Calculated properties

r2SCAN gives Hf₂CoNi [P4/mmm] an unscreened Drude ħω_p of 3.80 eV, an energy of the lowest plasmon mode of 18.07 eV, a solar absorptance of an opaque sample of 45 %, a light transmittance τv of a 10 nm layer of 31 % and an average imaginary part of the interband relative permittivity (800–2500 nm) of 37.
r²SCAN+U gives Ti₃TaO₈ [P1] a DOS effective mass md* of the conduction band of 13 m0, an effective conduction band density of states (300 K) of 1.1e+21 cm⁻³, a separation between the lowest conduction band and the next one of the same spin of 0.01 eV, a valence-band density-of-states effective mass of 25 m0, an effective density of states at the valence band edge at 300 K of 3.1e+21 cm⁻³ and a ΔE to next VB (same spin) of 2.56 eV.
r2SCAN predicts that W3BC [Cmcm] has a mean Bader basin volume V_Bader of W of 13.2 Å³, a mean Bader basin volume V_Bader of B of 9.3 Å³ and a mean Bader basin volume V_Bader of C of 9.3 Å³.
r²SCAN+rVV10 gives Tl3La2BiTe6 [C2/m] a calculated energy band gap of 0.8 eV.